Computed values

Calculations on β′-TaRu(110) deposited on cubic HfW2(111), lattice match 3 with r²SCAN+rVV10 yield a work of separation of 5.90 J/m², a shortest distance across of 2.54 Å and a contact potential of -0.392 eV.

Calculations on Pa-3 RuTe2(110) on P21/m ZrSe3(001) with r²SCAN+rVV10 yield a work of separation of 0.347 J/m², a shortest distance across of 2.94 Å and an interface dipole of -0.531 eV.

With r²SCAN+rVV10, we obtain for trigonal Co2AlSi2(0001) deposited on hexagonal Si3N4(0001) (remark: this method failed a lab check: work of separation) a work of separation of 3.33 J/m².

Calculations on cubic ZnSe(110) deposited on tetragonal CuGaSe2(110) with r²SCAN+rVV10 yield a work of separation of 1.07 J/m², a shortest distance across of 2.38 Å and an interface dipole of -0.155 eV.

With r²SCAN+rVV10, we obtain for tetragonal Sn(110) deposited on orthorhombic Cu3Ge(001), lattice match 2 a work of separation of 1.55 J/m², a shortest distance across of 2.60 Å and a contact potential of -0.194 eV.

With r²SCAN+rVV10, we obtain for cubic NiAl(110) deposited on trigonal ZrSe2(0001) (remark: this method failed a lab check: work of separation) a work of separation of 0.476 J/m².

Calculations on monoclinic As2Te3(201) deposited on rhombohedral RbErO2(10-14) with r²SCAN+rVV10 yield a work of separation of 0.332 J/m², a shortest distance across of 2.26 Å and an interface dipole of 1.38 eV.

With r²SCAN+rVV10, we obtain for Fe(110) on SrO-ended SrTiO3(001) (cubic perovskite structure) (remark: this method failed a lab check: a work of adhesion's change between two substrates) a work of separation of 1.13 J/m², a work of adhesion (at most twice the metal's surface energy) of 1.13 J/m² and a contact angle of 127 degrees.